Simulation summary

[r2SCAN meta-GGA] Sn2Ge(001) (C2/m): work function = 4.25 eV
[r2SCAN meta-GGA] TaReC (P4/nmm), (001) surface: work function = 3.43 eV
[r2SCAN meta-GGA] Nb4BeSi(310) (P4/mcc): work function = 4.05 eV
[r2SCAN meta-GGA] Mn2Rh4SnGe (P4/mmm), (112) surface: work function = 4.66 eV
[DFT (PBEsol)] LuCoC(100) (P2_1/c), without spin polarization: work function = 2.52 eV
[r2SCAN meta-GGA] U2Ir3Zn(11-20) (P6_3/mmc): work function = 4.07 eV
[r2SCAN meta-GGA] Sc2GaVN2(10-10) (P6_3/mmc): work function = 3.27 eV
[r²SCAN+rVV10] In2BiSb(100) (P2/m): work function = 4.69 eV
[r2SCAN meta-GGA] Hf2TeBr2 (P63/mmc), (0001) surface: work function = 3.11 eV
[r2SCAN meta-GGA] AcCrGe3(11-20) (P6_3/mmc): work function = 4.20 eV
[r2SCAN meta-GGA] Mn2Co3NiSi3(10-12) (P6_3/mcm): work function = 4.53 eV
[r2SCAN meta-GGA] Co3Ga(110) (P4/mmm): work function = 4.73 eV
[r2SCAN meta-GGA] CsCl-type HfOs(110): work function = 4.54 eV
[r2SCAN meta-GGA] CsPt2In(111) (C2/c): work function = 2.56 eV
[DFT (PBEsol)] Fe5Si3(112) (I4/mcm): work function = 4.70 eV
[r2SCAN meta-GGA] NiPd2(001) (I4/mmm): work function = 4.87 eV
[r²SCAN+rVV10] SnSb4Se4 (P-3m1), (01-11) surface: work function = 4.45 eV
[r2SCAN meta-GGA] Mn2CuIn(110) (F-43m): work function = 4.35 eV
[r2SCAN meta-GGA] ScRuIr5SnB(010) (Imm2): work function = 4.63 eV
[r2SCAN meta-GGA] Ta2Fe6C(100) (I4/mmm): work function = 4.75 eV
[r2SCAN meta-GGA] Ir2FeAl(111) (Fm-3m): work function = 4.66 eV
[r2SCAN meta-GGA] Ca2Ni2O5(130) (Pbam): work function = 4.37 eV
[r2SCAN meta-GGA] PtHg(110) (P4/n): work function = 4.62 eV
[r2SCAN meta-GGA] FePd6Au(31-2) (C2/m): work function = 5.04 eV
[DFT (PBEsol)] B20 MnSi (P213), (100) surface: work function = 4.36 eV
[r²SCAN+rVV10] GeTe (Cmcm), (061) surface: work function = 4.85 eV; vs experiment: GeTe (R3m): work function = 4.8 eV (2e+20 carriers per cm³, p-type, from Al-Al2O3-GeTe junction, tunnelling)
[r2SCAN meta-GGA] Ru2WO6(110) (P-42_1m): work function = 5.91 eV
[r2SCAN meta-GGA] ScNi5(11-22) (P6/mmm): work function = 4.25 eV
[r2SCAN meta-GGA] Mn2Cu3Ga (R-3m), (01-12) surface: work function = 4.03 eV
[r2SCAN meta-GGA] V2Mn3Ga(01-11) (P-3m1): work function = 3.77 eV
[r²SCAN+rVV10] MgZnBi (P-3m1), (01-11) surface: work function = 3.32 eV
[r2SCAN meta-GGA] V3SnSb2 (P21/m), (20-1) surface: work function = 3.96 eV